## BiSbSeTe2 (C2/m), +3% biaxial strain in the (100) plane
PET-MAD-S 1.6+D3(BJ) (machine-learned potential) results
energy difference ΔE with respect to the unstrained lattice: 9.859 meV/atom
average in-plane stress (tensile positive): 1.512 GPa

## Si4C3Ge (Cm, No. 8), under uniaxial strain of -3% in the [100] direction
MACE-MPA-0 (machine-learned potential) results
energy difference ΔE with respect to the unstrained lattice: 7.445 meV/atom
longitudinal stress in uniaxial tension (+) or compression (−): -6.114 GPa

## 2H-copper aluminum oxide (P63/mmc, No. 194), -1.2% isotropic strain within the (0001) plane
PET-OMat-S (machine-learned potential) results
energy difference ΔE with respect to the unstrained lattice: 3.116 meV/atom
average in-plane stress (tensile positive): -4.224 GPa

## epsilon-cobalt monosilicide, +2% uniaxial deformation along [001], cell otherwise fixed
GFN1-xTB (tight binding) results
energy difference ΔE with respect to the unstrained lattice: 4.300 meV/atom
longitudinal stress in uniaxial tension (+) or compression (−): 5.748 GPa

## Ru11Pt (Pmm2, No. 25), under uniaxial strain of +1.5% in the [100] direction
PET-OMat-S (machine-learned potential) results
energy difference ΔE with respect to the unstrained lattice: 4.047 meV/atom
longitudinal stress in uniaxial tension (+) or compression (−): 6.072 GPa

## tetragonal BaO2 (I4/mmm), +3.6% shear strain between [001] and [100]
PET-OMAD-S+D3(BJ) (machine-learned potential) results
energy difference ΔE with respect to the unstrained lattice: 1.797 meV/atom
shearing stress: 1.019 GPa

## AgNO3 (R3c), +2% uniaxial strain along [0001]
PBEsol results
energy difference ΔE with respect to the unstrained lattice: 0.142 meV/atom
longitudinal stress in uniaxial tension (+) or compression (−): 0.382 GPa

## IrNi3Ge2Si2 (Pm, No. 6), (100)-plane biaxial strain: +4.5%, cell clamped out of plane
PET-OMat-S (machine-learned potential) results
energy difference ΔE with respect to the unstrained lattice: 47.15 meV/atom
average in-plane stress (tensile positive): 10.94 GPa

## YRu2RhSi2 (Cmmm, No. 65), +1.12% [100]/[001] shear strain
PET-OMat-S (machine-learned potential) results
energy difference ΔE with respect to the unstrained lattice: 0.691 meV/atom
shearing stress: 1.215 GPa

## TiNb2Mo5 (Cm, No. 8), -0.8% isotropic strain within the (001) plane
MACE-MPA-0 (machine-learned potential) results
energy difference ΔE with respect to the unstrained lattice: 2.508 meV/atom
average in-plane stress (tensile positive): -3.100 GPa

## SnBiInTe4, atomically thin sheet, in-plane εxx = εyy = -0.75%
LDA results
energy difference ΔE with respect to the unstrained lattice: 0.836 meV/atom
average in-plane stress σ2D (+ tensile, − compressive): -0.805 N/m

## ordered Mg0.6Cd0.4O (I4/mmm, No. 139), +2.4% isotropic strain within the (100) plane
PBEsol results
energy difference ΔE with respect to the unstrained lattice: 10.54 meV/atom
average in-plane stress (tensile positive): 6.354 GPa

## ordered Cd0.875Zn0.125S0.5Te0.5 (R3m, No. 160), under uniaxial strain of +1% in the [0001] direction
PET-OMat-S (machine-learned potential) results
energy difference ΔE with respect to the unstrained lattice: 0.522 meV/atom
longitudinal stress in uniaxial tension (+) or compression (−): 0.576 GPa

## Al7P3As4 (C2, No. 5), +2% isotropic strain within the (001) plane
SevenNet-l3i5 (machine-learned potential) results
energy difference ΔE with respect to the unstrained lattice: 6.611 meV/atom
average in-plane stress (tensile positive): 2.363 GPa

## BaAlGeH (P3m1), -2.25% uniaxial strain along [0001]
LDA results
energy difference ΔE with respect to the unstrained lattice: 1.814 meV/atom
longitudinal stress in uniaxial tension (+) or compression (−): -1.272 GPa

## ordered Mg0.5Zn0.5O (R-3m, No. 166), -2% isotropic strain within the (0001) plane
rigid-ion Morse (force field) results
energy difference ΔE with respect to the unstrained lattice: 9.063 meV/atom
average in-plane stress (tensile positive): -8.078 GPa